Calculated properties

compound	space group	theory	average interband ε₂ between 800 and 2500 nm
Y6Bi2AsTe3	C2/m	r2SCAN+rVV10	13